DFT results

1. Si–N bond-breaking reaction between HCl and Si(NH2)3-N(SiH3)2 (silicon nitride in the cluster approximation) under aqueous conditions, 3 extra explicit H2O, [preassociated etchant] = 1 M, direct route, no adduct: B3LYP-D4/C-PCM (remark: this method missed its lab check; another of the molecules may react from a side branch more easily; ωB97M-V's Si-N barriers are far below those from measured etch rates) Gibbs energy rise at 25 °C (between the two points that set ωB97M-V's barrier) 106.1 kJ/mol
2. cleavage of the Si-H bond of SiH2(GeH3)-H (a cluster model of SiGe) by OH⁻ with N(CH3)4⁺ in aqueous solution, 1 M pre-complexed etchant, +3 explicit H2O, associative route: B3LYP-D4/C-PCM (remark: this method missed its lab check) Gibbs energy rise at 25 °C (between the two points that set ωB97M-V's barrier) 94.0 kJ/mol
3. the aqueous cleavage of the Al-N bond of Al(NH2)2(NH3)-NHAl(NH2)2(NH3) (a cluster model of AlN) by HF2⁻, 3 further explicit waters, etchant at 1 mol/L, a path on which the metal first binds the new group: B3LYP-D4/C-PCM (remark: this method missed its lab check; the metal has fewer neighbors than in many solids, so may react far more easily than its film; the metal may hold too few waters; ωB97M-V's barriers on metals are below measured ones; forms with a further bridge, which can be much lower, were left out) Gibbs energy rise at 25 °C (between the two points that set ωB97M-V's barrier) 47.4 kJ/mol
4. aqueous cleavage of the Si-O bond of Si(OH)2-O in the ring Si(OH)2O(SiH2O)4 (a cluster model of SiO2) by F⁻ with NH4⁺, 1 M pre-complexed etchant, +3 explicit H2O, associative route: B3LYP-D4/C-PCM (remark: this method missed its lab check) Gibbs energy rise at 25 °C (between the two points that set ωB97M-V's barrier) 65.5 kJ/mol
5. Mo–O bond-breaking reaction of MoO2(OH)-OMoO2OH (MoO3 cluster model) in water with NH2OH as the O-nucleophile, 1 M etchant, 3 more waters treated explicitly, bond from the metal to the incoming group forms first: B3LYP-D4/C-PCM (remark: this method missed its lab check; the metal has fewer neighbors than in many solids, so may react far more easily than its film; the metal may hold too few waters; ωB97M-V's barriers on metals are below measured ones; forms with a further bridge, which can be much lower, were left out) Gibbs energy rise at 25 °C (between the two points that set ωB97M-V's barrier) 43.0 kJ/mol
6. aqueous cleavage of the Si-Sb bond of SiF3-SbH2 (a cluster model of antimony-doped silicon) by water, pure water, 3 explicit water molecules added, via the associative pathway: B3LYP-D4/C-PCM (remark: this method missed its lab check) Gibbs energy rise at 25 °C (between the two points that set ωB97M-V's barrier) 67.8 kJ/mol
7. the aqueous cleavage of the Si-N bond of Si(OPO(OH)2)(OH)2-NHSiH3 (a cluster model of nitride in phosphoric acid) by H2F3⁻, 3 further explicit waters, etchant at 1 mol/L, associative path: B3LYP-D4/C-PCM (remark: this method missed its lab check; ωB97M-V's Si-N barriers are far below those from measured etch rates) Gibbs energy rise at 25 °C (between the two points that set ωB97M-V's barrier) 30.9 kJ/mol
8. HF2⁻ + NH4⁺ cleavage of the Si-O bond, borosilicate glass cluster model Si(OH)3-OB(OH)2, in water, 1 M pre-complexed etchant, +3 explicit H2O, associative route: B3LYP-D4/C-PCM (remark: this method missed its lab check) Gibbs energy rise at 25 °C (between the two points that set ωB97M-V's barrier) 38.8 kJ/mol
9. H3PO4-induced Ga–O bond scission in Ga(OH)2(H2O)-OSi(OH)3 (a cluster representing gallium silicate) in water, 1 M etchant, 3 more waters treated explicitly, bond from the metal to the incoming group forms first: B3LYP-D4/C-PCM (remark: this method missed its lab check; the metal has fewer neighbors than in many solids, so may react far more easily than its film; the metal may hold too few waters; ωB97M-V's barriers on metals are below measured ones; forms with a further bridge, which can be much lower, were left out) Gibbs energy rise at 25 °C (between the two points that set ωB97M-V's barrier) 21.9 kJ/mol
10. the aqueous cleavage of the Si-O bond of Si(OSiH3)2(OH)-OH (a cluster model of SiO2) by HF2⁻ with NH4⁺, 3 further explicit waters, etchant at 1 mol/L, its parts already together, associative path: B3LYP-D4/C-PCM (remark: this method missed its lab check) Gibbs energy rise at 25 °C (between the two points that set ωB97M-V's barrier) 69.8 kJ/mol
11. the aqueous cleavage of the Si-O bond of Si(OH)3-OH by water, 6 further explicit waters, in pure water, associative path: B3LYP-D4/C-PCM (remark: this method missed its lab check) Gibbs energy rise at 25 °C (between the two points that set ωB97M-V's barrier) 77.9 kJ/mol
12. aqueous oxidation of the Si(OH)2-Si back bond at an edge site of an H-capped Si10 cluster modelling silicon (100), by H2O2 with NH3, microsolvated by 3 additional waters, 1 M etchant with its components preassociated, oxidation via a stepwise route: B3LYP-D4/C-PCM (remark: this method missed its lab check) Gibbs energy rise at 25 °C (between the two points that set ωB97M-V's barrier) 55.2 kJ/mol
13. aqueous cleavage of the Si-C bond of Si(OH)F2-CH2SiH3 (a cluster model of SiC or SiCO) by F⁻ with NH4⁺, 1 M pre-complexed etchant, +3 explicit H2O, associative route: B3LYP-D4/C-PCM (remark: this method missed its lab check; B3LYP-D4 and ωB97M-V disagree, so the saddle may be misplaced) Gibbs energy rise at 25 °C (between the two points that set ωB97M-V's barrier) 166.8 kJ/mol